Computed values

## orthorhombic Si₂Te (Cmcm, #63)
HSE06 results
remark: without spin-orbit coupling
computed band gap: 0.0 eV

## half-Heusler RuNbSb (F-43m, #216)
HSE06 results
computed band gap: 1.0 eV